formula; symmetry; case; method; remark; result; measured
Ge at the Σ11 (113)[1-10] symmetric tilt grain boundary in fcc Rh; -; one solute atom per 0.84 nm²; PBEsol; only its sign in r2SCAN was checked against measurements; Rice-Wang ΔW_sep per solute, no solute migration to a better surface site after cleavage (< 0 embrittling) -1.03 eV; -
ferroelectric orthorhombic HfO2; -; substitutional tungsten impurity at the hafnium site, M_tot = 1 μ_B at q = -3, M_tot = 0 μ_B at q = -4; r²SCAN; -; "mass-weighted structural difference ΔQ = (Σ mi ΔR_i²)^½ between charge states -3 and -4 7.73 amu^½ Å; ΔR_max between charge states -3 and -4 0.48 Å"; -
formation of SiF3(OH) and Zr(OH)4 from H2O and Zr(OH)3(OSiF3) in aqueous solution; -; 1 molar in pure water, molecules treated as undissociated, explicit solvent omitted; r2SCAN-D4/SMD//B3LYP-D4; checked against only a few measurements; Gibbs free energy of reaction at 25 °C 23.3 kJ mol⁻¹; -
reaction Ru(cyclo[CH2CHCHCHCHCH])(PhEt)* → Ru(PhEt)* + cyclo[CH2CHCHCHCHCH]* on Ru(10-15); -; PhEt: ethylbenzene; harmonic transition-state theory on rev-vdW-DF2; "this method missed its lab check on barriers; an adsorbate's ring lies on the surface, and has nearly left its metal"; "log10 of the forward rate constant in s⁻¹ at 200 °C 9.7; log10 of the forward rate constant in s⁻¹ at 300 °C 10.2; log10 of the forward rate constant in s⁻¹ at 400 °C 10.6; log10 of the reverse rate constant in s⁻¹ at 300 °C, per site at unit coverages 3.2"; -
α-Al2O3; R-3c, #167; carbon-gallium pair (C_O–Ga_Al), charge +3, spin 1/2, about C1 symmetry, nucleus: O with 4 Al at 1.85 to 2.01 Å, 2.49 Å from the atom with the most spin; r2SCAN on HSE06 geometries; -; "e²qQ/h for ¹⁷O 2.75 MHz; N↑ − N↓ in the atom's Voronoi cell 0.045 electrons"; -
gas-phase dissociative electron attachment e⁻ + TaCl4(SMe) → TaCl4 + SMe⁻; -; -; CCSD(T)//ωB97X-D3(BJ); not checked against measurements; thermodynamic threshold energy at 0 K 0.99 eV; -
GaF3(01-12) at its fivefold site; -; reaction GaBr3* → Ga vacancy + GaBr3(g) at a top Ga atom (originally bonded to 5 F), 2.01 nm² cell; RPBE//r2SCAN+rVV10; "not checked against measurements; a state may be metastable"; desorption energy (E_des) of the etch product 0.29 eV; -
sublimation of BiF5; -; chain structure, space group I4/m, 1 formula unit per primitive cell; rev-vdW-DF2; "this method missed its lab check on differences between like compounds; the crystal's bond lengths may be wrong, to judge by measurements"; ZPE correction to the sublimation energy -2.8 kJ mol⁻¹; -
amorphous Ga-Zn-O with Ga:Zn = 5:1; -; "O atom (bonded to 4 Ga; to 3 Ga without the defect; 3.36 Å from the defect) at interstitial H (charge -1; as a hydroxyl; nearest metals Zn at 2.2 Å, Ga at 2.6 Å, Ga at 2.7 Å, Ga at 2.8 Å and Ga at 2.9 Å)"; r²SCAN; "such values missed their lab check; a learned potential made the glass; metals trap two of the electrons; includes a lasting rearrangement of the glass"; "¹⁷O QCC (C_Q) -3.04 MHz; quadrupolar asymmetry 0.64"; -
adsorbed NH3 reacting with adsorbed F to give adsorbed NH2 plus adsorbed HF on the ZrSi2(021) surface (axes c < a < b) terminated by Si; -; -; RPBE//rev-vdW-DF2; not checked against measurements; reaction energy with each species adsorbed separately 0.55 eV; -
interstitial H near the interface of HfO2 on Ga-terminated GaAs(001); -; 2.5 Å into the GaAs from interface 2, the lower cation-terminated (001) face of GaAs against HfO2, bonded to 1 As at charge +1, bonded to 1 Ga at charge -1; r²SCAN; "one site in one model; shallow levels aren't counted; its depth differs with its charge"; "q(EF = E_VBM), GaAs 1 e; charge state with the lowest formation energy for EF at the CBM of GaAs -1 e"; -
surface obtained by adding 1.6 HF units per nm² to clean Ge(100) with p(2×2) dimer buckling; -; recoil ejection of GeF from the surface, 1.28 nm² cell, 0 K, initial velocity along the outward normal given to the whole GeF unit, which is anchored by 3 Ge-Ge bonds and whose Ge sits 1.68 Å below the top atom; r²SCAN; this method missed its lab check on differences between elements' cohesive energies; unrelaxed removal energy of neutral GeF (all atoms fixed) 4.95 eV; -
thermal ALD of MoSi2 on Mo/Si-terminated tetragonal MoSi2(110) from Mo((CH3)3CN)2(N(CH3)2)2, then SiH4; -; doses: 10 Pa for 2 s then 100 Pa for 10 s, with 5 s purges; a mean-field microkinetic model on optB88-vdW//rev-vdW-DF2 (worse than guessing on published processes); "this model missed its lab check; growth from the precursor alone may be false; the model has no sink for the precursor's carbon, so any that stays limits growth; saturation is unsure, as dense layers rebuild the surface; no growth of MoSi2, with solid Si3N4 favoured; that may be false, as this functional puts deposition too far uphill"; "net per-cycle Mo growth at 100 °C 0.00 atoms/nm²; net per-cycle Si growth at 100 °C 0.00 atoms/nm²"; -
B1-phase AlN with In occupying 12.5% and Gd occupying 12.5% of cation sites; -; no applied stress, one SQS realization with cell contents Al36In6Gd6N48; r2SCAN+rVV10; this method missed its lab check; relative energy (wurtzite phase = 0) 444.5 meV per formula unit; -
3C-SiC; F-43m, #216; substitutional scandium impurity at the silicon site, most favourable atomic arrangement for each defect charge; DD-r2SCAN; not checked against measurements; "(0/-1) CTL above the VBM 0.75 eV; rate of change with pressure of ET − EV for the (0/-1) level 4 meV/GPa; d[EC − ε(0/-1)]/dP -6 meV/GPa"; SiC (phase not stated): defect level above the valence band = 0.5 eV (for Sc, acceptor, thermal activation energy at low concentration)
the gas-phase oxidative addition MoI4 + Si2H6 → Mo(SiH3)2I4; -; -; r2SCAN-D4//ωB97X-D3(BJ) (ωB97X-V for some structures); "the same calculation in ωB97M-V missed its lab check on activation energies; DFT didn't confirm the whole path; spin-contaminated"; H(TS) − ΣH(isolated starting reactants) at 298 K for step 1 of 2 on the singlet path 38.3 kJ mol⁻¹; -